monoclinic Gd2RuO5 (gadolinium ruthenium oxide) (C2/m, #12) was studied in r²SCAN (remark: the magnetic order is undecided), where its total magnetic moment per atom equals 0.31 μ_B/atom.
Within r²SCAN+rVV10, orthorhombic FeBSe3 (Pmm2, #25) is found to have a total magnetic moment per atom of 0.00 μ_B/atom.
monoclinic Ta5Ge (tantalum germanide) (P21, #4) was studied in r²SCAN, where its total magnetic moment per atom equals 0.00 μ_B/atom.
Within r²SCAN+rVV10, monoclinic BiSi2Se6 (C2, #5) is found to have a total magnetic moment per atom of 0.00 μ_B/atom.
Within r²SCAN+U, ZnVO3 (C2/c) (remark: the magnetic order is undecided) is found to have a total magnetic moment per atom of 0.20 μ_B/atom.
orthorhombic In8P6S3 (Imm2, #44) was studied in r²SCAN+rVV10, where its total magnetic moment per atom equals 0.00 μ_B/atom.
Within r²SCAN, orthorhombic ZrSi6 (zirconium silicide) (Pmma, #51) is found to have a total magnetic moment per atom of 0.00 μ_B/atom.
orthorhombic CuAuCrO5 (copper gold chromium oxide) (Pnma, #62) was studied in r²SCAN+U, where its total magnetic moment per atom equals 0.00 μ_B/atom.